DFT results

At the r²SCAN level, MgIn2N2 (space group R-3m) shows a percent change in lattice parameter a per 1% change in volume of 0.34 and a percent expansion of the c axis for 1% volume expansion of 0.33.

According to r2SCAN+rVV10, Ba(OH)2·H2O (space group Pmc21) has a percent change in lattice parameter a per 1% change in volume of 0.01, a percent change in lattice parameter b per 1% change in volume of 0.35 and a percent expansion of the c axis for 1% volume expansion of 0.64.

According to r²SCAN, SnTa3S6 (space group P63/mcm) has a percent change in lattice parameter a per 1% change in volume of 0.23 and a percent expansion of the c axis for 1% volume expansion of 0.53.

According to r²SCAN, NiPd2Te2 (space group Ibam) has a percent change in lattice parameter a per 1% change in volume of 0.33, a percent change in lattice parameter b per 1% change in volume of 0.63 and a percent expansion of the c axis for 1% volume expansion of 0.03.

According to r²SCAN, La7Pd3 (space group P63mc) has a percent change in lattice parameter a per 1% change in volume of 0.30 and a percent expansion of the c axis for 1% volume expansion of 0.40.

According to r²SCAN, Zr2Cu (space group I4/mmm) has a percent change in lattice parameter a per 1% change in volume of 0.33 and a percent expansion of the c axis for 1% volume expansion of 0.35.

According to r²SCAN, Nb3S4 (space group P63/m) has a percent change in lattice parameter a per 1% change in volume of 0.44 and a percent expansion of the c axis for 1% volume expansion of 0.12.

At the r²SCAN level, Li8NbO6 (space group P-1) shows a percent change in lattice parameter a per 1% change in volume of 0.31, a percent change in lattice parameter b per 1% change in volume of 0.34 and a percent expansion of the c axis for 1% volume expansion of 0.29.

At the r²SCAN level, SrAlSiH (space group P3m1) shows a percent change in lattice parameter a per 1% change in volume of 0.21 and a percent expansion of the c axis for 1% volume expansion of 0.59.

According to r²SCAN, CoNi2 (space group Immm) has a percent change in lattice parameter a per 1% change in volume of 0.32, a percent change in lattice parameter b per 1% change in volume of 0.36 and a percent expansion of the c axis for 1% volume expansion of 0.32.

At the r2SCAN+rVV10 level, Sr5P3F (space group P63/mcm) shows a percent change in lattice parameter a per 1% change in volume of 0.21 and a percent expansion of the c axis for 1% volume expansion of 0.57.

According to r²SCAN, SrTiO3 (space group Imma) has a percent change in lattice parameter a per 1% change in volume of 0.34, a percent change in lattice parameter b per 1% change in volume of 0.36 and a percent expansion of the c axis for 1% volume expansion of 0.30.

At the r2SCAN+rVV10 level, NaClO4·2H2O (space group P-1) shows a percent change in lattice parameter a per 1% change in volume of 0.58, a percent change in lattice parameter b per 1% change in volume of 0.12 and a percent expansion of the c axis for 1% volume expansion of 0.16.

According to r²SCAN, YbCoGa5 (space group P4/mmm) has a percent change in lattice parameter a per 1% change in volume of 0.34 and a percent expansion of the c axis for 1% volume expansion of 0.33.

According to r²SCAN, LiTa3O8 (space group C2/c) has a percent change in lattice parameter a per 1% change in volume of 0.32, a percent change in lattice parameter b per 1% change in volume of 0.38 and a percent expansion of the c axis for 1% volume expansion of 0.30.

At the r²SCAN level, V3S4 (space group C2/m) shows a percent change in lattice parameter a per 1% change in volume of 0.32, a percent change in lattice parameter b per 1% change in volume of 0.39 and a percent expansion of the c axis for 1% volume expansion of 0.34.

According to r2SCAN+rVV10, Bi8Te9 (space group R-3m) has a percent change in lattice parameter a per 1% change in volume of 0.17 and a percent expansion of the c axis for 1% volume expansion of 0.65.

At the r2SCAN+rVV10 level, SiAsSe (space group Pnna) shows a percent change in lattice parameter a per 1% change in volume of 0.08, a percent change in lattice parameter b per 1% change in volume of 0.15 and a percent expansion of the c axis for 1% volume expansion of 0.77.

According to r²SCAN, CrN (space group Cmcm) has a percent change in lattice parameter a per 1% change in volume of 0.40, a percent change in lattice parameter b per 1% change in volume of 0.38 and a percent expansion of the c axis for 1% volume expansion of 0.22.

At the r²SCAN level, Na2CN2 (space group C2/m) shows a percent change in lattice parameter a per 1% change in volume of 0.25, a percent change in lattice parameter b per 1% change in volume of 0.35 and a percent expansion of the c axis for 1% volume expansion of 0.53.

At the r²SCAN level, ZnInGaSeS3 (space group P1) shows a percent change in lattice parameter a per 1% change in volume of 0.38, a percent change in lattice parameter b per 1% change in volume of 0.37 and a percent expansion of the c axis for 1% volume expansion of 0.26.

At the r²SCAN level, Y4ZrN5 (space group I4/m) shows a percent change in lattice parameter a per 1% change in volume of 0.33 and a percent expansion of the c axis for 1% volume expansion of 0.34.

According to r²SCAN, BaMg2(AsO4)2 (space group R-3) has a percent change in lattice parameter a per 1% change in volume of 0.09 and a percent expansion of the c axis for 1% volume expansion of 0.81.

At the r²SCAN level, Zn3Se2S (space group Cc) shows a percent change in lattice parameter a per 1% change in volume of 0.33, a percent change in lattice parameter b per 1% change in volume of 0.34 and a percent expansion of the c axis for 1% volume expansion of 0.33.

According to r2SCAN+U, Sr2NiIrO6 (space group P1) has a percent change in lattice parameter a per 1% change in volume of 0.36, a percent change in lattice parameter b per 1% change in volume of 0.33 and a percent expansion of the c axis for 1% volume expansion of 0.33.

According to r²SCAN, LaGeBO5 (space group P31) has a percent change in lattice parameter a per 1% change in volume of 0.38 and a percent expansion of the c axis for 1% volume expansion of 0.24.

At the r2SCAN+rVV10 level, Rb2(OH)Br (space group P21/m) shows a percent change in lattice parameter a per 1% change in volume of 0.44, a percent change in lattice parameter b per 1% change in volume of 0.27 and a percent expansion of the c axis for 1% volume expansion of 0.26.

At the r²SCAN level, kotulskite (PdTe) (space group P63/mmc) shows a percent change in lattice parameter a per 1% change in volume of 0.31 and a percent expansion of the c axis for 1% volume expansion of 0.38.

At the r²SCAN level, HT-clinoenstatite MgSiO3 shows a percent change in lattice parameter a per 1% change in volume of 0.30, a percent change in lattice parameter b per 1% change in volume of 0.45 and a percent expansion of the c axis for 1% volume expansion of 0.30.

According to r²SCAN, BaCu3O4 (space group Cmmm) has a percent change in lattice parameter a per 1% change in volume of 0.09, a percent change in lattice parameter b per 1% change in volume of 0.09 and a percent expansion of the c axis for 1% volume expansion of 0.82.

According to r²SCAN, BaSe2O5 (space group P21/c) has a percent change in lattice parameter a per 1% change in volume of 0.25, a percent change in lattice parameter b per 1% change in volume of 0.44 and a percent expansion of the c axis for 1% volume expansion of 0.31.

At the r²SCAN level, Ba2(BO3)Br (space group P-3m1) shows a percent change in lattice parameter a per 1% change in volume of 0.21 and a percent expansion of the c axis for 1% volume expansion of 0.58.